Calculated properties

optB86b-vdW gives Y₂SnTe₇ (space group No. 65) a volume of 30.9 Å³ per atom.
r2SCAN gives Zn(OH)2·H2O (space group P31c) a largest coupling of a longitudinal thickness vibration of 9.2 %, a largest longitudinal piezoelectric stress coefficient of 0.43 C/m², a hydrostatic piezoelectric coefficient of 9.7 pC/N and a least principal strain coefficient in a field along the polar axis of 1.7 pC/N.
r2SCAN+rVV10 gives Li5Te4F (space group I-4) a density of 4.38 g/cm³, an energy above competing phases of 166 meV/atom, a cohesive energy of 3.08 eV/atom and a states at Fermi level of 0.50 per eV per atom.
r2SCAN, from the optical spectrum gives NaAl₄W₃Re₄O₂₇ (space group No. 7) a plasma energy of the free electrons of 3.48 eV.
r2SCAN predicts that RbMoSbO₆ (space group No. 46) has a bulk modulus of 88 GPa.
r2SCAN predicts that Rb₂LiCu₅Se₆ (space group No. 115) has a least plasma energy over polarisations of 2.16 eV, a ratio of the second-greatest to the greatest of the three principal plasma energies of 1, a share of sunlight that a flat surface absorbs of 63 %, a transmittance of daylight through a film 200 nm thick of 9 %, a plasmonic quality −ε1/ε2 at 555 nm of 0.00 and a reflectance at 555 nm of 7 %.
r2SCAN predicts that α-Ti₂Be₁₇ has a net moment of 0.00 μB per atom.
Boltzmann equation in r2SCAN, with Si's mass set to 178.5 gives phenakite (Be₂SiO₄) (temperature: 300, mass of: Si, mass: 178.5) a mean lattice thermal conductivity at 300 K by the Boltzmann equation in r2SCAN, with one element's mass changed of 44.66 W/(m K), a lattice thermal conductivity in its best direction at 300 K by the Boltzmann equation in r2SCAN, with one element's mass changed of 53.84 W/(m K), a lattice thermal conductivity in its worst direction at 300 K by the Boltzmann equation in r2SCAN, with one element's mass changed of 40.07 W/(m K), a ratio of the best direction's lattice thermal conductivity to the worst's at 300 K by the Boltzmann equation in r2SCAN, with one element's mass changed of 1.34, a mean lattice thermal conductivity with one isotope of each element at 300 K by the Boltzmann equation in r2SCAN, with one element's mass changed of 46.90 W/(m K) and a mean width of the phonons, as a share of their frequency, at 300 K by the Boltzmann equation in r2SCAN, with one element's mass changed of 0.38 %.
r2SCAN+rVV10 gives VTeCl₃OF₄ (space group No. 8) a density of 3.44 g/cm³, an energy above competing phases of 10 meV/atom and a cohesive energy of 3.80 eV/atom.
r2SCAN+rVV10 predicts that RuIr4Te6Se4 (space group C2/m) has a volume of 22.5 Å³ per atom.
AMSET, without screening, in r2SCAN with spin-orbit coupling predicts that Te₃S (space group No. 152) (temperature: 300, carriers: electrons, doping: 19) has a mobility of electrons at 300 K by AMSET of 79 cm²/(V s), a Seebeck coefficient with 10¹⁹ electrons per cm³ at 300 K by AMSET of -304 μV/K and a peak power factor with electrons at 300 K by AMSET of 16.8 μW/(cm K²).
r2SCANh predicts that ordered ZnI₁.₅Cl₁.₅ (space group No. 5) has a net moment of 0.00 μB per atom.
r2SCAN+rVV10 gives OF2 (space group Aea2) a shear modulus of 4 GPa and a Young's modulus of 10 GPa.
a learned potential, quasi-harmonic to first order, on a structure that the potential relaxed and DFT didn't gives ScMg3B8 (space group P6/mmm) a mean linear thermal expansion at 300 K by a learned potential of 7.6 10⁻⁶/K, a mean linear thermal expansion from 300 to 1000 K by a learned potential of 10.0 10⁻⁶/K, a mean Grüneisen parameter at 300 K by a learned potential of 1.29, a thermal pressure coefficient at 300 K by a learned potential of 3.53 MPa/K, a thermal expansion along a at 300 K by a learned potential of 5.5 10⁻⁶/K and a thermal expansion along b at 300 K by a learned potential of 5.5 10⁻⁶/K.
HSE06 gives Hf₂FeNiAs₂ (space group No. 122) a calculated least direct gap of 1.87 eV.
r2SCAN gives TaW3 (space group Imma) a volume of 16.3 Å³ per atom.